Simulation summary

Calculations on MgPtTeO6 (#163) with DFT (r2SCAN) (remark: without LO-TO splitting) yield a highest optical phonon frequency at Γ of 698 cm^-1. Calculations on AgP15 (#2) with r2SCAN+rVV10 (remark: without LO-TO splitting) yield a highest optical phonon frequency at Γ of 475 cm^-1. With DFT (r2SCAN), we obtain for eta-Nb3Fe3N (remark: without LO-TO splitting) a highest optical phonon frequency at Γ of 568 cm^-1. Calculations on RhSi2O(PO4)3 (#150) with DFT (r2SCAN) (remark: without LO-TO splitting) yield a highest optical phonon frequency at Γ of 1275 cm^-1. With DFT (r2SCAN), we obtain for löllingite-type RuAs2 (remark: without LO-TO splitting) a highest optical phonon frequency at Γ of 302 cm^-1. With r2SCAN+rVV10, we obtain for Ba3ThSe7 (Imm2) (remark: without LO-TO splitting) a highest optical phonon frequency at Γ of 273 cm^-1. Calculations on YAgSe2 (P212121) with DFT (r2SCAN) (remark: without LO-TO splitting) yield a highest optical phonon frequency at Γ of 226 cm^-1. Calculations on MoAl5 (#182) with DFT (r2SCAN) (remark: without LO-TO splitting) yield a highest optical phonon frequency at Γ of 420 cm^-1.